Simulation summary

1. Sc3BaO5 in Cmcm: r2SCAN meta-GGA density 5.00 g/cm³, energy above competing phases 98 meV/atom, cohesive energy 6.59 eV/atom, states at Fermi level 0.29 per eV per atom
2. Sc2Se3 in Fddd: r2SCAN meta-GGA calculated least direct gap 1.00 eV; vs experiment: band gap 2.13 eV
3. In10MgSe10S6 in Cm: DD-r2SCANH with spin-orbit coupling calculated band gap 1.06 eV
4. Sc16HgSr7Se32 in P1: HSEsol energy of formation -1.98 eV/atom
5. La3Ca2N4 in C2/m: r2SCAN meta-GGA volume 19.9 Å³/atom
6. InIr2Ca2 in C2/c: r2SCAN meta-GGA density 8.59 g/cm³, energy above competing phases 33 meV/atom, cohesive energy 4.69 eV/atom, states at Fermi level 0.58 per eV per atom
7. BaIr2C in P4/mmm: r2SCAN meta-GGA shear modulus 49 GPa, Young's modulus 129 GPa
8. Ni2Mg5CaO8 in I4/mmm: r2SCAN+U+rVV10 volume 9.8 Å³/atom
9. Zn3NiMgLi in P63mc: HSE06 hybrid DFT energy of formation -0.19 eV/atom
10. YSb5O14 in P21, (100) surface, on: cation: r2SCAN meta-GGA (remark: with the H2O split) adsorption energy of H2O on a metal or metalloid ion -1.04 eV, adsorption energy of H2O on a metal or metalloid ion less that of NH3 0.23 eV
11. Nb3GaSi5 in P3121, (20-21) surface: r2SCAN meta-GGA surface energy 2.08 J/m2
12. PtNiFe in Imm2: r2SCAN meta-GGA energy of formation -0.23 eV/atom
13. Lu8Ca3SrO16 in Pm: r2SCAN+U, at the ground state's structure estimated depth of Ce³⁺'s 5d level below the conduction band 0.74 eV
14. Zn2Cd3TeSe4 in Imm2: G0W0 with spin-orbit coupling calculated band gap 1.49 eV
15. GaHgO2 in C2/m: r2SCAN meta-GGA energy of formation -1.39 eV/atom
16. BiSr4Li2AsTe2 in Pmmn: r2SCAN+rVV10 energy of formation -1.46 eV/atom